Simulation summary

At the DFT-LDA level, CuHg3 (Pm-3m) shows a calculated band-gap energy of 0.00 eV.
At the PET-OMat-S (machine-learned potential) level, In4Al2P3Sb3 (Cm) (+3% biaxial strain in the (001) plane, other dimensions held) shows a strain energy of 18.23 meV per atom and a direction-averaged in-plane stress σip (positive for tension) of 3.130 GPa.
According to r²SCAN+rVV10, NbSn2S6 (P-3m1) has a density of states within about 0.2 eV of the Fermi energy of 0.264 states/eV per atom.
At the SCAN level, ScPb2TaO6 (P4/mmm) (started as Pmmm) (remark: doubtful: it includes the strain energy of another functional's geometry) shows a relative energy vs. the P4/mmm polymorph of 0.01 meV per atom.